DFT results

PET-MAD-S 1.6 (machine-learned potential) predicts that PbCd2F6 (I4/mmm) (+3% biaxial strain in the (001) plane) has a strain energy per atom of 12.62 meV per atom and a mean biaxial stress (tension positive) of 4.564 GPa. PBE predicts that a sheet of VS2 (on the lattice of TaS2) has an electron affinity χ of 5.87 eV.